DFT results

Compound & Symmetry & System & Theory & Remark & Result \\
\hline
V$_8$GaC$_4$ & P$\bar{1}$ & neutral Ga-on-vanadium antisite (site 1 of 4), supercell of 26 atoms & r2SCAN & - & N(E) within ~0.4 eV of E$_F$ 0.625 states/eV per atom \\
Ge3C5 & Cm & - & PBEsol & doubtful: the cell and its end members may not have kept one structure & enthalpy of mixing ΔH$_{mix}$ with respect to pure P63/mmc germanium and P63/mmc carbon 701.6 meV/atom \\